Simulation summary

The initial uptake of MoO2Cl2 after the inhibitor butanethiol (100 Pa; a layer with a one-molecule gap in each cell wherever it stays) on Si(100)-(2×1), with one OH and one H on each dimer, and every OH on the same side of the row versus amorphous HfO2 with 6.7 OH per nm² (precursor at 10 Pa) was studied in transition-state theory on r2SCAN+rVV10 (no better than guessing on published processes) (remark: this method missed its lab check on sticking probabilities; first steps on ideal surfaces, not a film's selectivity; one patch of a glass that a learned potential made; this approach missed its lab check on selectivity), where its log10 of the uptake rate on hydroxylated Si over that on HfO2 (250 °C) equals -2.6.